Computed values

crystal	symmetry	theory	result
Li3IrH6	Pnma	r2SCAN	ρ_calc 4.26 g/cm³
Ba5Ga5Sb	P-6m2	r2SCAN	bare Drude plasma energy 1.42 eV; minimum unscreened plasma energy over polarizations 1.23 eV; lowest bulk plasmon energy 10.15 eV; solar absorptance αs (opaque) 49 %; visible light transmittance of a 10 nm film 28 %; spectral width of the hyperbolic regime 0.00 eV
BiAuPd3	#11	r2SCAN	Pd 4d contribution to N(EF) in states per eV per Pd atom 0.35; Au 5d contribution to N(EF) in states per eV per Au atom 0.11; Bi 6s contribution to N(EF) in states per eV per Bi atom 0.092; Bi 6p contribution to N(EF) in states per eV per Bi atom 0.47
RbGeTaSe5	#2	r2SCAN+rVV10	calculated min. direct gap 0.66 eV; calculated Eg^SOC 0.57 eV
VP2O7	P21/c	r2SCAN+U	density-of-states mass of conduction electrons 1.6 m_0; effective DOS Nc (T = 300 K) 4.9e+19 cm^-3; CB1–CB2 separation within the CBM spin channel 0.02 eV; energy separation to the opposite-spin conduction band minimum 0.80 eV; hole eff. mass 5.0 m_0; valence-band density-of-states effective mass 3.8 m_0
ReNb4	#166	r2SCAN	mean atomic volume 17 Å3/atom
Zn4Rh2Sr3	#12	r2SCAN	absorption cross section per unit volume of a small sphere in water from 400 to 700 nm 21 μm²/μm³; absorption cross section per unit volume of a small sphere in water from 700 to 1350 nm 7.7 μm²/μm³
Al4Au4Ba3	#217	r2SCAN	interband imaginary permittivity ε″ at 3 eV 8.8; interband imaginary permittivity ε″ at 5 eV 4.9
YHf5	P-62m	r2SCAN	interband imaginary permittivity ε″ at 3 eV 17; interband imaginary permittivity ε″ at 5 eV 5.9
PtMo2Ti3	#123	r2SCAN	maximum ρλ over the transport axes 13.3 ×10⁻¹⁶ Ω m²
Pd5Mg2As	#55	r2SCAN	real part of the dielectric function at 633 nm -5.7; ε2 at 633 nm 22
SrNi2P4	Fddd	r2SCAN	interband ε2 averaged over 800–2500 nm 19
NbTl2Br4Cl2	#12	r2SCAN+rVV10 shifted to the HSE06 gap	refractive index extrapolated to infinite wavelength 2.21; ε∞ 4.88; refractive index at 589 nm 2.24; birefringence in the long-wavelength limit 0.059; birefringence at 589 nm 0.264; direct absorption onset at α = 1 μm⁻¹ 1.74 eV
Zn4MgLa2Si3	#115	r2SCAN	average Bader volume per La atom 22.7 Å³; average Bader volume per Mg atom 6.6 Å³; average Bader volume per Zn atom 18.0 Å³; average Bader volume per Si atom 22.6 Å³
hematophanite (Fe3Pb4O8Cl)	-	r2SCAN+U	density-of-states mass of conduction electrons 2.4 m_0; effective DOS Nc (T = 300 K) 9.5e+19 cm^-3; CB1–CB2 separation within the CBM spin channel 0.00 eV; hole eff. mass 1.0 m_0; valence-band density-of-states effective mass 2.4 m_0; effective density of states in the valence band at 300 K 9.4e+19 cm^-3
PtTi5Sb3	#193	r2SCAN	bare Drude plasma energy 2.37 eV; minimum unscreened plasma energy over polarizations 2.10 eV; lowest bulk plasmon energy 17.04 eV; plasmonic quality factor −ε1/ε2 at 633 nm 0.04; solar absorptance αs (opaque) 45 %; visible light transmittance of a 10 nm film 28 %